Simulation summary

compound & symmetry & theory & cohesive energy per atom [eV per atom] \\
\hline
NaInSe$_{2}$ & R$\bar{3}$m, #166 & r2SCAN+rVV10 & 3.31 \\
hydroxyl topaz (Al$_{2}$SiO$_{4}$(OH)$_{2}$) & Pnma, #62 & r2SCAN+rVV10 & 5.76 \\